DFT results

an O vacancy near the interface of orthorhombic Hf0.5Zr0.5O2(100) on amorphous SiO2, 1.8 Å into the orthorhombic Hf0.5Zr0.5O2 from interface 2, at a site bonded to 1 Hf + 2 Zr by DFT-HSE06 (remark: one site in one model; this method missed its lab check) → vertical level above valence band of orthorhombic Hf0.5Zr0.5O2 (charge +1 to 0) 5.11 eV, reorganization energy in the final charge state, q = +1 → 0 1.08 eV, vertical level above valence band of orthorhombic Hf0.5Zr0.5O2 (charge 0 to +1) 2.90 eV, reorganization energy in the final charge state, q = 0 → +1 1.12 eV, mass-weighted structural difference between the equilibrium geometries in charge states +1 and 0 3.2 amu^½ Å